* β-Si3N4(0001) (NH2: 6.0 nm⁻², NH: 6.0 nm⁻²), band of the N-H stretch of weakly hydrogen-bonded NH bonded to two Si (2 modes per cell) at the reacting site before the step Mo(CO)6 → Mo(CO)5* + CO, 1.5 nm² surface cell: GGA-PBEsol (remark: such values missed their lab check in r2SCAN+rVV10) harmonic wavenumber (intensity-weighted mean) 3161 cm-1
* monoclinic zirconium dioxide (space group P21/c), hydrogen–vacancy defect pair (H_i–V_O), charge 0, at a 3-fold site of O, C1 symmetry, local vibrational mode: the 2nd highest of 2: HSE06 at r²SCAN's lattice (remark: the H fills the vacancy) harmonic wavenumber 1120 cm-1
* α-cristobalite SiO2(101) surface with 4.9 single silanol groups per nm², band of the antisymmetric N-C stretch of CH3 bonded to N (mixed with the rock of CH3 bonded to N; bend of OH bonded to Si; the lower in wavenumber of 2 such; one mode per cell) at the reacting site before the step O-Hf(C5H5)(NMe2)2* → O-HfH(C5H5)(NMe2)* + MeN=CH2 (earlier: HfCp(NMe2)3 binds at O-H and loses NMe2 as HNMe2), 1.6 nm² surface cell: GGA-PBEsol (remark: such values missed their lab check in r2SCAN+rVV10) harmonic wavenumber 1130 cm-1
* (NH2 + H)/AlN(10-10) at full coverage (one NH2 atop each surface Al, one H atop each surface N), band of the N-H stretch of hydrogen-bonded NH2 bonded to Al (one mode per cell) at the reacting site after the step N-H* + SiMe3(NMe2) → N-SiMe3* + HNMe2, 0.9 nm² surface cell: rev-vdW-DF2 (remark: the product may have lower forms) harmonic wavenumber 3322 cm-1